First-principles data

MnFeCo3PtNi2 (#10)
functional: AM05+SOC
remark: doubtful: it includes the strain energy of another functional's geometry
energy of mixing from Fe2Co3PtNi2 and Mn2Co3PtNi2 in the Cmmm structure: 3.487 meV/atom